First-principles data

At the optB88-vdW//r2SCAN+rVV10 level, the reaction Si(OH)(OtBu)3 → Si(OtBu)3* + OH* (Si(OH)(OtBu)3 = tris(tert-butoxy)(hydroxy)silane) on bare Cu(111) (1.48 nm² cell) (remark: r2SCAN+rVV10 missed its lab check on barriers) shows a surface reaction barrier starting from the adsorbed state of 1.68 eV and an ETS − E(separated reactants) of 0.46 eV.
At the transition-state theory on r2SCAN+rVV10 level, the reaction MoCl5 → MoCl4* + Cl* at a full inhibitor layer of phenylphosphonic acid (bound by PhPO3H2 + OH* → PC6H6O3* + H2O; 3.6 per nm²), less one molecule per cell, on amorphous Al2O3 with 7.2 OH per nm² (1.11 nm² cell, gas at 10 Pa) (remark: not checked against measurements; an unconfirmed saddle; one patch of a glass that a learned potential made; the reference layer relaxed to a lower form; the slab has a lower form; with estimated vibrations) shows a log10 of the frequency factor for reaction of the adsorbed molecule in s⁻¹ at 400 °C of 13.0 and a log k (base 10, k in s⁻¹) for the surface reaction from the adsorbed state at 400 °C of -2.3.
At the transition-state theory on r2SCAN+rVV10 level, the reaction Ru(acac)2(CO)2 → RuC12H14O6* (in which its C bonds to the surface's O; Ru(acac)2(CO)2 = bis(acetylacetonato)dicarbonylruthenium) on hydroxylated monoclinic ZrO2(-111) with 4.5 bridging OH nm⁻² (1.33 nm² supercell, gas pressure 10 Pa) (remark: this method missed its lab check on sticking probabilities; crowded by its periodic images; includes a rearrangement of the surface; the adsorbed molecule has a nearly broken bond; the saddle may be that of another motion; with estimated vibrations) shows a log10 of the net rate per site in s⁻¹ at 150 °C, ignoring competing reactions of -18.3, a log10 of the net rate per site in s⁻¹ at 250 °C, ignoring competing reactions of -12.2, a log10 of the net rate per site in s⁻¹ at 350 °C, ignoring competing reactions of -9.0 and a log10 of the net rate per site in s⁻¹ at 450 °C, ignoring competing reactions of -8.2.
At the transition-state theory on optB88-vdW//r2SCAN+rVV10 level, the reaction MoH2(C5H5)* + H2 → MoH3(C5H5)* + H* (with that H on an atom that held the fragment) on amorphous WO3 with 4.1 OH per nm² (a model of tungsten's native oxide), carrying the product of O-H* + MoCp2H2 → O-MoH2(C5H5)* + CpH (1.46 nm² supercell, gas pressure 10 Pa) (remark: not checked against measurements; a higher saddle may lie on the way; an unconfirmed saddle; one patch of a glass that a learned potential made) shows an Arrhenius Ea of the reaction from the adsorbed state at 250 °C of 0.90 eV, a log k (base 10, k in s⁻¹) for the surface reaction from the adsorbed state at 250 °C of 2.1 and a log10(r_fwd / s⁻¹) per site at 250 °C, reverse reaction neglected of -5.9.
According to transition-state theory on HSE06-D3(BJ)//r2SCAN+rVV10, the reaction O-[C6H15Si]* + Ru(EtCp)2 → O-Ru(EtCp)* + [C6H15Si]EtCp (Ru(EtCp)2 = bis(ethylcyclopentadienyl)ruthenium) at a full inhibitor layer of (tert-butyl)(dimethylamino)dimethylsilane (bound by SiMe2(tBu)(NMe2) + H* → SiC6H15* + C2H7N; 2.1 per nm²) on amorphous SiO2 with 4.1 OH per nm² (1.45 nm² cell, gas at 10 Pa) (remark: not checked against measurements; from a constrained structure, not a true saddle; one patch of a glass that a learned potential made; the final products' energy is unknown; the slab has a lower form; with estimated vibrations) has a log10 of the net rate per site in s⁻¹ at 150 °C, ignoring competing reactions of -71.0, a log10 of the net rate per site in s⁻¹ at 250 °C, ignoring competing reactions of -58.1 and a log10 of the net rate per site in s⁻¹ at 350 °C, ignoring competing reactions of -49.2.
At the transition-state theory on r2SCAN+rVV10 level, the reaction Si(nPr)Cl3 → Si(nPr)Cl2* + Cl* (Si(nPr)Cl3 = trichloro(propyl)silane) on amorphous HfO2 with 6.7 OH per nm² (1.19 nm² cell, gas at 10 Pa) (remark: this method missed its lab check on sticking probabilities; a lower path may exist; includes a rearrangement of the surface; one patch of a glass that a learned potential made; other bonds change too; with estimated vibrations) shows a log10 of the frequency factor for reaction of the adsorbed molecule in s⁻¹ at 250 °C of 12.9 and a log k (base 10, k in s⁻¹) for the surface reaction from the adsorbed state at 250 °C of 7.8.
At the HSE06-D3(BJ)//r2SCAN+rVV10 level, the reaction Ge-H* + MoOCl4 → Ge-Cl* + MoHOCl3 on H/Ge(100)-(2×1) at one H per dimer atom (1.28 nm² periodic slab model) (remark: r2SCAN+rVV10 missed its lab check on barriers; an electron probably moves on adsorption; its electronic state is in doubt) shows a surface reaction barrier starting from the adsorbed state of 0.91 eV.
According to rev-vdW-DF2//r2SCAN+rVV10, the reaction [C6H12BO2]* + HfCl4 → Cl* + [C6H12BO2]HfCl3* at a full inhibitor layer of pinacolborane (bound by HBpin → BC6H12O2* + ½ H2; 2.7 per nm²) on bare W(110) (1.48 nm² cell) (remark: not checked against measurements; the top may be a constrained point on the way into the layer) has an ETS − E(separated reactants) of 1.87 eV.